- TaRhIrPt [Pmmm]: r2SCAN colour CIELAB (L*) 82, colour CIELAB (a*) -3, colour CIELAB (b*) 0.00, colour CIELAB (C*) 3
- Ba₃Ag₂Si₂ [C2/m]: r2SCAN volume 31.5 Å³/atom